HISS+SOC gives the (11-20) surface of rhombohedral LaIrAl₂ intermetallic (R3m, #160) (6.5 Å film) a theoretical band gap of 0.00 eV.
DFT (PBEsol) gives tetragonal cesium magnesium chloride (Cs₂MgCl₄) (I4/mmm, #139) a theoretical band gap of 4.90 eV.
PBEsol+DMFT gives triclinic MnAs₂F₁₂ (P-1, #2) a theoretical band gap of 4.82 eV.
HSE12s predicts that the (111) surface of cubic palladium silver boride (Pd₆Ag₂B) (Fm-3m, #225) (9.3 Å film) has a theoretical band gap of 0.00 eV.
HSE06 hybrid DFT gives the (11-20) surface of rhombohedral LaPd₂Ga intermetallic (R-3m, #166) (13.1 Å film) a theoretical band gap of 0.00 eV.
DFT-LDA gives the (001) surface of tetragonal scandium palladium arsenide (ScPd₄As₂) (P4₂/mnm, #136) (10.0 Å film) a theoretical band gap of 0.00 eV.
DFT (PBEsol) gives a (001)-oriented monoclinic IrPTe surface (P2₁/c, #14) (12.1 Å film) (remark: doubtful: the gap is so narrow that the bands may be crossed or inverted) a theoretical band gap of 0.10 eV.
r²SCANh predicts that Cd4Sn2SeS7 (Pm) has a theoretical band gap of 2.58 eV.
HISS predicts that the (11-20) surface of Pb2CdSeTe2 (P3m1) (10.9 Å film) has a theoretical band gap of 1.68 eV.
DFT (PBEsol) gives a (010)-oriented monoclinic yttrium monocarbide surface (C2/m, #12) (3.5 Å film) a theoretical band gap of 0.00 eV.
r2SCAN meta-GGA gives the (010) surface of monoclinic scandium hafnium zirconium nitride (ScHf₂Zr₃N₆) (C2/m, #12) (4.8 Å film) a theoretical band gap of 0.00 eV.
DFT (PBEsol) predicts that orthorhombic Ca₂GeTe₃ (Immm, #71) has a theoretical band gap of 1.12 eV.
HSE06 hybrid DFT gives the (110) surface of cubic barium magnesium germanide (BaMgGe) (P2₁3, #198) (10.2 Å film) a theoretical band gap of 0.58 eV.
HSE03 gives the (110) surface of cubic ScZrRuFe intermetallic (F-43m, #216) (4.5 Å film) a theoretical band gap of 0.00 eV.
DFT (PBEsol) gives the (001) surface of orthorhombic V₁₁Co intermetallic (Immm, #71) (6.1 Å film) a theoretical band gap of 0.00 eV.
DFT (PBEsol) predicts that tetragonal ordered Sr₀.₅Ca₀.₅Ag (P4/mmm, #123) has a theoretical band gap of 0.00 eV.
optPBE-vdW gives trigonal gold bismuth antimonide (Au₃Bi₅Sb) (P31m, #157) a theoretical band gap of 0.00 eV.
r2SCAN meta-GGA predicts that the (11-20) surface of Ga2AlBAs4 (R3m) (5.8 Å film) has a theoretical band gap of 0.42 eV.
HSE06 hybrid DFT gives tetragonal rubidium calcium antimonide (RbCaSb) (P4/nmm, #129) a theoretical band gap of 2.13 eV.
DFT (PBEsol) predicts that the (11-20) surface of trigonal calcium lanthanum palladium arsenide (CaLaPd₂As₂) (P-3m1, #164) (6.4 Å film) has a theoretical band gap of 0.00 eV.
HSE06+D3 gives a 2D slab of tetragonal PH₄I (P4/nmm, #129) (3 layers) a theoretical band gap of 4.11 eV.
PBEsol+DMFT gives YRu2BP (Cmcm) a theoretical band gap of 0.00 eV.
r2SCAN meta-GGA gives monoclinic lanthanum palladium platinum germanide (La₆Pd₃PtGe₄) (C2, #5) a theoretical band gap of 0.00 eV.
HSE06 hybrid DFT predicts that the (11-20) surface of rhombohedral barium hafnium arsenide (BaHfAs₂) (R-3m, #166) (8.0 Å film) has a theoretical band gap of 0.78 eV.